Calculated properties

a-WO3, reaction W-O + H2O → W-OH + H-O of one molecule with one W-O bond, at one 1.94 Å bond picked as typical, with the attacked W bonded to 6 O, and the leaving O to 2 W at an angle of 121° to the bond, in the product / r²SCAN+rVV10 (remark: a learned potential made the glass; other bonds change too; its cells are open ones, with large voids) / distance from the attacked W to the leaving O: 4.04 Å / distance from the attacked W to the molecule's O: 1.82 Å / distance from the molecule's O to the transferred H: 2.88 Å / distance from the leaving O to the transferred H: 1.03 Å